Calculated properties

According to DFT (r2SCAN), a neutral Ta-on-Te antisite (site 3 of 4) in Ta2WSe2Te4 [P3m1] (36-atom cell) (remark: doubtful: the cells may differ in a second way, such as a distortion that only some of them made, so their differences needn't come from the stated change) has a near-Fermi-level density of states (DOS, window half-width ≈ 0.4 eV) of 0.425 states/eV per atom. According to DFT (LDA), Y2Ni3TiGe4 [P-4m2] has a near-Fermi-level density of states (DOS, window half-width ≈ 0.4 eV) of 0.533 states/eV per atom. According to DFT (PBEsol), Ag2SnSiTe4 [Fmm2] has a near-Fermi-level density of states (DOS, window half-width ≈ 0.4 eV) of 0.120 states/eV per atom. According to hybrid DFT (HSE06), a neutral K interstitial defect in tungsten diarsenide [C2/m] (calculated in a cell of 36 atoms) has a near-Fermi-level density of states (DOS, window half-width ≈ 0.4 eV) of 0.322 states/eV per atom. At the hybrid DFT (HSE06) level, Zn replacing In (site 2 of 3) in PtIn5 [Fmmm] (1 out of 20) shows a near-Fermi-level density of states (DOS, window half-width ≈ 0.4 eV) of 0.229 states/eV per atom. According to DFT (LDA), Y2PtNiC [P4/mmm] has a near-Fermi-level density of states (DOS, window half-width ≈ 0.4 eV) of 0.504 states/eV per atom. According to DFT (PBEsol), Y6Mg3ZnGa2 [Cm] has a near-Fermi-level density of states (DOS, window half-width ≈ 0.4 eV) of 0.821 states/eV per atom, a Voigt–Reuss–Hill shear modulus of 30.82 GPa, a Hill Young's modulus EH of 78.14 GPa, a Γ-point frequency of the computational cell's topmost phonon branch of 255.8 cm^-1, a mixing energy relative to Y3Zn2Ga and Y3Mg2Ga in the P-3m1 structure of -4.079 meV per atom and a Poisson's ratio νH in the Hill approximation of 0.268. According to DFT (PBEsol), a neutral Ti vacancy in TiNi6Zn [P4/mmm] (32-atom cell) has a near-Fermi-level density of states (DOS, window half-width ≈ 0.4 eV) of 1.067 states/eV per atom, a spin polarization near EF of -32.21 %, a net spin magnetisation per cell of 6.986 μB and a max. atomic spin moment ms of 0.402 μB. At the DFT (r2SCAN) level, Nb replacing vanadium (6-fold site) in V3Mo3B4 [C2] (1 out of 9) shows a near-Fermi-level density of states (DOS, window half-width ≈ 0.4 eV) of 0.418 states/eV per atom. According to OFR2, Bi3Sb2Se2 [P-1] has a near-Fermi-level density of states (DOS, window half-width ≈ 0.4 eV) of 0.318 states/eV per atom. According to hybrid DFT (HSE06), Ru2NiAg [Cmmm] has a near-Fermi-level density of states (DOS, window half-width ≈ 0.4 eV) of 0.834 states/eV per atom. According to hybrid DFT (HSE06), Y4SiPTe2 [P2/m] has a near-Fermi-level density of states (DOS, window half-width ≈ 0.4 eV) of 0.245 states/eV per atom.